Calculated properties

DFT-r2SCAN gives a Mo2B/4H-SiC(000-1) stack an interface energy of 2.40 J/m².

DFT-r2SCAN gives a VRh3/6H-SiC(000-1) stack an interface energy of 0.55 J/m².